{"compound": "the aqueous oxidation of the Si-Si bond of SiH3-SiH3 (a cluster model of silicon) by HO2⁻", "system": "2 further explicit waters, etchant at 1 mol/L, an alternative to the lowest path found, multistep oxidation", "method": "r2SCAN-D4/SMD//B3LYP-D4", "remark": "this method missed its lab check", "largest free energy barrier at 25 °C measured from the reactants or any preceding minimum [kJ/mol]": 28.6}